Calculated properties

We ran DFT (PBEsol) on AlGaSe5 in I-4 (at 2 GPa) and found that its lowest optical phonon at the zone centre (negative if imaginary) is 86.03 cm⁻¹, its mean electronic relative permittivity is 11.97, its long-wavelength refractive index (mean over directions) is 3.460 and its birefringence (extraordinary less ordinary index) is -0.812.